According to DFT (PBEsol), Zr<sub>3</sub>GeO<sub>8</sub> (I-42m, No. 121) has a lowest ω<sub>opt</sub>(Γ) (< 0 if imaginary) of 135.3 cm-1, an average high-frequency dielectric constant of 5.252, a mean long-wavelength refractive index of 2.292 and an optical birefringence (extraordinary minus ordinary) of -0.091.

At the DFT (PBEsol) level, MgZnAl (F-43m, No. 216) shows a lowest ω<sub>opt</sub>(Γ) (< 0 if imaginary) of 221.1 cm-1, an EPC constant λ of 0.293 and a mean free path l<sub>e</sub> of conduction electrons at 300 K of 19.44 nm.

According to DFT (r2SCAN), LaCuSb (P6<sub>3</sub>/mmc, No. 194) has a ρ of 7.232 g/cm3, an average distance from each atom to its closest neighbor of 2.818 angstrom, a unit-cell edge length a of 4.399 angstrom, a c of 8.883 angstrom and a ⟨d<sub>NN</sub>⟩ (Cu site, 3-fold coordination) of 2.540 angstrom.

According to hybrid DFT (HSE06), SrMgAl<sub>4</sub> (P6/mmm, No. 191) has a computed E<sub>g</sub> of 0.00 eV.

According to hybrid DFT (HSE06), KLi<sub>2</sub>VSe<sub>4</sub> (I-42m, No. 121) has a V/N of 26.0 Å^3/atom.

At the PBEsol+D3(BJ) level, GaBiS<sub>4</sub> (Cmmm, No. 65) shows a density of states within about 0.2 eV of the Fermi energy of 0.578 states/eV per atom.

At the MACE-MPA-0 (machine-learned potential) level, In<sub>4</sub>Al<sub>2</sub>P<sub>3</sub>Sb<sub>3</sub> (P3m1, No. 156) (+1.6% uniaxial strain along [11-20], other dimensions held) shows a ΔE vs. the undeformed cell of 2.050 meV per atom and a uniaxial stress (+ tensile, − compressive) of 1.394 GPa.

At the hybrid DFT (HSE06) level, Al<sub>3</sub>Rh<sub>2</sub> (P-3m1, No. 164) shows a formation energy per atom of -1.01 eV per atom.